Computed values

We ran B3LYP on cubic FeO4V2 and found that its calculated direct band gap is 2.33 eV.
We ran revPBE+D3 on layered LCO (space group R-3m) and found that its calculated direct band gap is 1.15 eV.